Computed values

At the HSE06 (relaxed in HSE06) level, F on O's site in amorphous InGaZnO4 of low density (5.53 g/cm³) (at an O site originally bonded to Ga at 1.83 Å, Zn at 1.98 Å, In at 2.16 Å, Zn at 2.49 Å) (remark: a learned potential made the glass; not checked against measurements; one site in one model) shows an energy change on filling the oxygen vacancy from ½F$_2$ (charge 0 before and +1 after, Fermi level at the conduction band edge, negative if favourable) of -4.32 eV and an energy change on filling the oxygen vacancy from ½F$_2$ (charge +2 before and +1 after, Fermi level at the conduction band edge, negative if favourable) of -5.35 eV.